First-principles data

Crystal & System & Functional & Remark & Result \\
\hline
a-Hf$_{0.5}$Zr$_{0.5}$O$_{2}$-coated a-SiO$_{2}$ & mean line of the regular O atoms inside the amorphous SiO2 in a stack & PBEsol on HSE06 geometries & one small model of the interface & σ of the initial-state O 1s core-level shifts over atoms 0.18 eV \\
isolated H⁰–Cu⁰ atom pair & lowest electronic state found, head-on collision, by centre-of-mass energy & scalar-relativistic LDA & not checked against measurements & classical turning point at 1000 eV 0.1584 Å; classical turning point at 3000 eV 0.0796 Å \\
amorphous oxide of In and Ga in the atomic ratio 1:2 & O atom (bonded to 3 In and 1 Ga; 3.31 Å from the defect) at an O vacancy (charge +2; the missing O was bonded to 2 In and 1 Ga; nearest metals Ga at 2.1 Å, In at 2.4 Å, In at 2.7 Å, Ga at 3.0 Å and Ga at 3.4 Å) & LAK on r²SCAN geometries & such values missed their lab check; a learned potential made the glass & nuclear quadrupole coupling constant C_Q of ¹⁷O 2.78 MHz \\
monolayer of MoSe2 & recoil ejection of Se from the surface, kick along the outward normal to the Se atom, which has 3 Se-Mo bonds to the surface and is outermost, 1.51 nm² cell at 0 K & PBEsol on r²SCAN geometries & not checked against measurements & ΔE for removal of neutral Se to infinity (all atoms frozen) 6.24 eV \\